## decomposition of adsorbed CCHCCO to adsorbed CCHC and adsorbed CO on the Ru(10-15) surface
optB88-vdW//rev-vdW-DF2 results
remark: not checked against measurements
reaction energy with each species adsorbed separately: -0.70 eV

## amorphous SiO2 film surface with an areal OH density of 4.1/nm², reaction OH* + MeSO3H → O3SMe* + H2O (MeSO3H = methanesulfonic acid), 1.45 nm² cell
ωB97M-V//r2SCAN+rVV10 results
remark: not checked against measurements; one patch of a glass that a learned potential made; the slab has a lower form
adsorbed-product state energy with respect to the isolated reactants: -0.85 eV
reaction energy from the separated reactants to the separated products: -0.42 eV
by-product desorption energy: 0.43 eV

## breakup of surface-bound CHCHCCHC into surface-bound CHCCCHC and H fragments on (021)-oriented, Si-terminated C49 TiSi2 (crystal axes chosen so that a < c < b)
RPBE//rev-vdW-DF2 results
remark: not checked against measurements; the surface itself rearranges
reaction energy with each species adsorbed separately: 0.73 eV

## the reaction CO* → C* + O* on Ir(211) precovered with 3.7 O per nm², 1.09 nm² cell
RPBE//rev-vdW-DF2 results
remark: not checked against measurements
reaction energy with each species adsorbed separately: 2.22 eV

## the reaction Mo((CH3)3CN)* → Mo(CH3C(CH2)(CH3)N)* + H* on Mo(110)
RPBE//rev-vdW-DF2 results
remark: this method puts whole depositions too far uphill; a bond is so stretched that an adsorbate may be little more than its pieces; a ligand is bound by another atom than usual
reaction energy with each species adsorbed separately: 0.05 eV

## pristine Co(0001) surface, reaction MoCl5 → MoCl4* + Cl* (dissociative adsorption), 0.84 nm² cell
RPBE//r2SCAN+rVV10 results
remark: not checked against measurements
E(product, best site found) − E(separated reactants): -2.27 eV

## otherwise H-passivated Si(110) surface, reaction SiH2CH3* → SiH* + CH4(g) (elimination from an adsorbed fragment; the group's CH3 leaves with one of its own H atoms) at two bonded surface atoms (Ge-SiH2CH3 and Ge-H), 1.25 nm² cell
ωB97M-V//r2SCAN+rVV10 results
remark: not checked against measurements
reaction energy to the separated products: 1.96 eV
reaction energy, final state = products on the surface before desorption: 1.78 eV
product desorption energy: 0.18 eV

## Co(CO)2(NO)* dissociation into Co(CO)2* and NO* on the Co/Si-terminated CoSi2(110) surface
rev-vdW-DF2 results
remark: this method puts whole depositions too far uphill
reaction energy with each species adsorbed separately: -0.14 eV

## PF3* → PF2* + F* step on the Si-terminated PtSi(011) slab (axes b < a < c)
optB88-vdW//rev-vdW-DF2 results
remark: not checked against measurements
reaction energy with each species adsorbed separately: -1.25 eV

## amorphous Al2O3 film surface with an areal OH density of 7.2/nm², reaction [C2H5O]* + MoF6 → F* + [C2H5O]MoF5 at a full inhibitor layer of ethanol (bound by EtOH + OH* → C2H5O* + H2O; 5.4 per nm²), 1.11 nm² cell
optB88-vdW//r2SCAN+rVV10 results
remark: not checked against measurements; one patch of a glass that a learned potential made; the slab has a lower form
adsorbed-product state energy with respect to the isolated reactants: -1.74 eV
reaction energy from the separated reactants to the separated products: -0.76 eV

## MgAl2O4 in non-crystalline form, reaction Mg-O + H2O → Mg-OH + H-O of one molecule with one Mg-O bond, mean over 3 typical bonds
r2SCAN+rVV10 results
remark: this method missed its lab check on reaction energies; a learned potential made the glass; the search is unsure in glasses with a metal; at some sites the attacked bond doesn't fully break
energy of the product minus that of the free molecule plus the empty glass: 0.53 eV

## Si(110):H (1 H per top Si), etch step (*Si)(*SiH)SiH2 + H(g) → (*Si)SiH3 + *SiH• (H• breaking the Si-Si chain bond; once the site has reacted with 1 H2), 1.25 nm² cell
rev-vdW-DF2//r2SCAN+rVV10 results
remark: not checked against measurements; other bonds change too
ΔE (separated reactants → product): -0.46 eV

## *Mo(NH3)F6 → *MoF6 + *NH3 on β-Mo2N(001) (Mo/N-terminated)
r2SCAN+rVV10//rev-vdW-DF2 results
remark: this method puts whole depositions too far uphill; may include the slab's own magnetism; the program warned about an electronic state
reaction energy with each species adsorbed separately: 0.09 eV

## SiH3CH3* → CH3* + SiH3* on Si-terminated RhSi(011) (MnP type, lattice parameters b < a < c)
rev-vdW-DF2 results
remark: not checked against measurements
reaction energy with each species adsorbed separately: -1.06 eV

## the reaction CH2C* → CH2* + C* on Al/Ni-terminated NiAl(110)
optB88-vdW//rev-vdW-DF2 results
remark: not checked against measurements
reaction energy with each species adsorbed separately: 0.83 eV

## bond scission of adsorbed SiH3SiH that gives SiH3* and SiH* on the Si-terminated (111) surface of NiSi2
optB88-vdW//rev-vdW-DF2 results
remark: not checked against measurements
reaction energy with each species adsorbed separately: -0.30 eV

## reaction Cu(iPr-amd)* + H* → Cu* + HiPr-amd* on Cu(111), HiPr-amd: N,N'-diisopropylacetamidine, iPr-amd: N,N'-diisopropylacetamidinate
r2SCAN+rVV10//rev-vdW-DF2 results
remark: this method puts whole depositions too far uphill
reaction energy with each species adsorbed separately: 0.24 eV

## reaction Rh(cod)(Cp)* + H* → Rh(cod)* + CpH* on Rh(111), cod: 1,5-cyclooctadiene
optB88-vdW//rev-vdW-DF2 results
remark: this method puts whole depositions too far uphill
reaction energy with each species adsorbed separately: -1.56 eV

## amorphous HfO2 film surface with an areal OH density of 6.7/nm², reaction C4H12NSi* + H2 → C4H13NSi + H* at a full inhibitor layer of bis(dimethylamino)dimethylsilane (bound by SiMe2(NMe2)2 + H* → SiC4H12N* + C2H7N; 1.7 per nm²), 1.19 nm² cell
HSE06-D3(BJ)//r2SCAN+rVV10 results
remark: r2SCAN+rVV10 missed its lab check on layers' densities and losses; one patch of a glass that a learned potential made
reaction energy from the separated reactants to the separated products: 2.04 eV

## the reaction SiF2* → SiF* + F* on Si-terminated tetragonal MoSi2(112)
rev-vdW-DF2 results
remark: not checked against measurements; the surface itself rearranges
reaction energy with each species adsorbed separately: -0.12 eV

## reaction Co(tmeda)(C2H5)Cl* → Co(tmeda)(C2H4)Cl* + H* on Al/Co-terminated CoAl(110), tmeda: tetramethylethylenediamine
RPBE//rev-vdW-DF2 results
remark: this method puts whole depositions too far uphill; the program warned about an electronic state; a pose with a barely broken bond is lower
reaction energy with each species adsorbed separately: -0.91 eV

## the reaction RuH2(PF3)* → RuH(PF3)* + H* on Al-terminated RuAl(100)
RPBE//rev-vdW-DF2 results
remark: this method puts whole depositions too far uphill
reaction energy with each species adsorbed separately: 0.75 eV

## SiFI2* → SiI2* + F* on Co/Si-terminated CoSi(100)
r2SCAN+rVV10//rev-vdW-DF2 results
remark: not checked against measurements; the slab's lower magnetic state isn't used
reaction energy with each species adsorbed separately: 0.10 eV

## the reaction HfNI* → HfN* + I* on Hf/N-terminated HfN(100)
rev-vdW-DF2 results
remark: this method puts whole depositions too far uphill; the program warned about an electronic state
reaction energy with each species adsorbed separately: 0.33 eV